DFT results

ωB97M-V//ωB97X-D3(BJ) gives CO elimination from gaseous CoCl(CO)$_{2}$⁺ yielding CoCl(CO)⁺ (remark: not checked against measurements) a dissociation energy at 0 K of 1.13 eV.
ωB97M-V//ωB97X-D3(BJ) predicts that the gas-phase dissociation GaMe2(SiCl3)⁺ → GaMe2⁺ + SiCl3 (remark: not checked against measurements) has a dissociation energy at 0 K of 0.52 eV.
ωB97M-V//ωB97X-D3(BJ) predicts that the gas-phase dissociation Nb(NtBu)(OH)⁺ → Nb(NtBu) + OH⁺ (remark: not checked against measurements) has a dissociation energy at 0 K of 11.58 eV.
ωB97M-V//ωB97X-D3(BJ) predicts that the gas-phase dissociation LaCl2(NHMe)⁻ → LaCl(NHMe) + Cl⁻ (remark: not checked against measurements) has a dissociation energy at 0 K of 2.73 eV.
ωB97M-V//ωB97X-D3(BJ) predicts that the gas-phase dissociation CoCl2(tmeda)⁺ → CoCl2⁺ + tmeda (tmeda: tetramethylethylenediamine) (remark: not checked against measurements) has a dissociation energy at 0 K of 5.14 eV.
ωB97M-V//ωB97X-D3(BJ) gives SnFCl$_{2}$⁻(g) → SnCl$_{2}$(g) + F⁻(g) (remark: not checked against measurements) a dissociation energy at 0 K of 3.65 eV.
ωB97M-V//ωB97X-D3(BJ) predicts that the AlH$_{2}$⁻ + SH dissociation channel of gas-phase AlH$_{2}$(SH)⁻ (remark: not checked against measurements) has a dissociation energy at 0 K of 3.39 eV.
ωB97M-V//ωB97X-D3(BJ) predicts that BCl$_{2}$Br⁻(g) → BCl$_{2}$⁻(g) + Br(g) (remark: not checked against measurements) has a dissociation energy at 0 K of 3.40 eV.
ωB97M-V//ωB97X-D3(BJ) gives OCH$_{2}$CF$_{3}$ elimination from gaseous GeCl$_{3}$(OCH$_{2}$CF$_{3}$)⁺ yielding GeCl$_{3}$⁺ (remark: not checked against measurements) a dissociation energy at 0 K of 1.42 eV.
ωB97M-V//ωB97X-D3(BJ) gives the gas-phase dissociation Rh(MeCp)(CO)2⁻ → Rh(CO)2⁻ + MeCp (remark: not checked against measurements) a dissociation energy at 0 K of 2.31 eV.
ωB97M-V//ωB97X-D3(BJ) gives the gas-phase dissociation SnH3(iPr)⁺ (in loosely held pieces) → SnH3⁺ + iPr (remark: not checked against measurements) a dissociation energy at 0 K of 1.78 eV.
ωB97M-V//ωB97X-D3(BJ) predicts that the gas-phase dissociation Ta(NtBu)Br3⁻ → Ta(NtBu)Br2 + Br⁻ (remark: not checked against measurements) has a dissociation energy at 0 K of 2.39 eV.
ωB97M-V//ωB97X-D3(BJ) gives rearranged SbH$_{2}$Br⁺ → SbHBr + H⁺ (gas phase) (remark: not checked against measurements) a dissociation energy at 0 K of 7.03 eV.
ωB97M-V//ωB97X-D3(BJ) gives InBrI⁻(g) → InBr(g) + I⁻(g) (remark: not checked against measurements) a dissociation energy at 0 K of 1.20 eV.
ωB97M-V//ωB97X-D3(BJ) predicts that the gas-phase dissociation Ta(NtBu)(NEt2)⁻ → Ta(NtBu)⁻ + NEt2 (remark: not checked against measurements) has a dissociation energy at 0 K of 3.95 eV.
ωB97M-V//ωB97X-D3(BJ) predicts that the gas-phase dissociation GaCl2(NEt2)⁺ → GaCl2 + NEt2⁺ (rearranged) (remark: not checked against measurements) has a dissociation energy at 0 K of 0.12 eV.
ωB97M-V//ωB97X-D3(BJ) gives gas-phase decomposition of the CH$_{3}$CHF⁻ anion to CH$_{3}$⁻ and neutral CHF (parent molecule: 1-fluoroethyl radical) (remark: not checked against measurements) a dissociation energy at 0 K of 3.78 eV.
ωB97M-V//ωB97X-D3(BJ) predicts that OAc elimination from gaseous Ge(OAc)$_{2}$⁺ yielding Ge(OAc)⁺ (remark: not checked against measurements) has a dissociation energy at 0 K of 2.25 eV.
ωB97M-V//ωB97X-D3(BJ) predicts that the gas-phase dissociation RuMeCl⁻ → RuCl⁻ + CH3 (remark: not checked against measurements) has a dissociation energy at 0 K of 3.02 eV.
ωB97M-V//ωB97X-D3(BJ) predicts that the gas-phase dissociation Mo(cod)(CO)2⁺ → Mo(CO)2⁺ + cod (cod: 1,5-cyclooctadiene) (remark: not checked against measurements; far from the other functionals) has a dissociation energy at 0 K of 3.28 eV.
ωB97M-V//ωB97X-D3(BJ) predicts that the ZnH⁻ + CF$_{3}$ dissociation channel of gas-phase ZnH(CF$_{3}$)⁻ (remark: not checked against measurements) has a dissociation energy at 0 K of 2.69 eV.
ωB97M-V//ωB97X-D3(BJ) gives gas-phase decomposition of the RhH(PF$_{3}$)$_{4}$⁻ anion to PF$_{3}$⁻ and neutral RhH(PF$_{3}$)$_{3}$ (remark: not checked against measurements) a dissociation energy at 0 K of 2.67 eV.
ωB97M-V//ωB97X-D3(BJ) predicts that the gas-phase dissociation IrMe(CO)3⁺ → IrMe(CO)2⁺ + CO (remark: not checked against measurements; far from the other functionals) has a dissociation energy at 0 K of 1.46 eV.
ωB97M-V//ωB97X-D3(BJ) predicts that gas-phase PH$_{3}$ elimination from Rh(PH$_{3}$)⁺ leaving bare Rh⁺ (remark: not checked against measurements; an atom's spin-orbit lowering may be too small) has a dissociation energy at 0 K of 2.20 eV.